Formula, System, Theory, Remark, Result
"In-Ga-Zn oxide (amorphous, 1:4:1 metal atomic ratio)", "Ga atom (bonded to 4 O; 3.97 Å from the defect) at interstitial H (charge -1; as a hydroxyl; nearest metals Ga at 2.5 Å, Zn at 2.7 Å, In at 2.7 Å, Ga at 3.0 Å and In at 3.0 Å)", r²SCAN, "not checked against measurements; a learned potential made the glass; it may ionize in a larger cell; metals trap two of the electrons, and in HSE06 such forms are almost never as stable as charge +1; includes a lasting rearrangement of the glass; without the cell's charged background, about 0.2 eV higher per unit of positive charge; with the core hole its sign may differ", initial-state Ga 1s binding-energy shift (relative to its element's mean in the defect-free film) -0.11 eV; initial-state Ga 1s binding-energy shift (relative to the same atom without the defect) 0.09 eV
SnO2 (P42/mnm) with a substitutional selenium concentration of 1.7×10²¹ cm⁻³ (3.12% of the oxygen positions), "neutral dopants in periodic images, cell of undoped host at r2SCAN, C_s, no SOC", HSE06 on r²SCAN geometries, not checked against measurements, calculated band gap of the undoped host 2.827 eV